First-principles data

a-InGaZnO₄ (cooling rate 3 K/ps), Ga atom (bonded to 4 O; 2.81 Å from the defect) at interstitial H (charge -1; as a hydroxyl; nearest metals In at 2.5 Å, Zn at 2.6 Å, In at 2.6 Å, Ga at 2.8 Å and Zn at 2.8 Å)
functional: LAK on r²SCAN geometries
remark: such values missed their lab check; a learned potential made the glass; it may ionize in a larger cell; metals trap two of the electrons, and in HSE06 such forms are almost never as stable as charge +1
quadrupole coupling C_Q of ⁷¹Ga: 22.4 MHz